DFT results

At the LAK on r2SCAN geometries level, AlAs (F-43m) with C replacing 1.56% of the Al atoms (3.4×10²⁰ cm⁻³) (periodic neutral impurities, r2SCAN lattice of the undoped host, spin-orbit coupling neglected) (remark: not checked against measurements; other states lie between the host-like edges) shows a computed energy gap change due to doping, between the band edges of host character of -0.027 eV.

At the TASK on r2SCAN geometries level, the Fd-3m silicon host with oxygen impurities at 3.12% occupancy of the Si site (1.5×10²¹ cm⁻³) (periodically repeated neutral impurities of C_2v symmetry, r2SCAN lattice of the pure host, spin-orbit coupling not included) (remark: not checked against measurements; the host is distorted throughout the cell; other states lie between the host-like edges) shows a computed energy gap change due to doping, between the band edges of host character of 0.186 eV.

At the r2SCAN on r2SCAN+rVV10 geometries level, tin-doped 2H-MoTe2 (P63/mmc) at a doping level of 5.4×10²⁰ atoms/cm³ (4.17% Mo-site substitution) (periodically doped bulk layered solid, neutral dopants, cell held at the pristine r2SCAN+rVV10 size and shape, no spin-orbit interaction) (remark: not checked against measurements) shows a computed energy gap change due to doping, between the band edges of host character of 0.151 eV.

According to r2SCAN meta-GGA, P-4m2 Si3Ge containing P_Si substitutional defects at 3.8×10²⁰ cm⁻³ (1.04% of all Si sites) (ordered alloy, q = 0 dopants in a periodic supercell, 4 Si first neighbours, undoped-host r2SCAN lattice parameters, -42m site symmetry, scalar-relativistic) (remark: the same calculation in HSE06 missed its lab check; another form is close in energy, and other methods may prefer it) has a computed energy gap change due to doping, between the band edges of host character of 0.001 eV.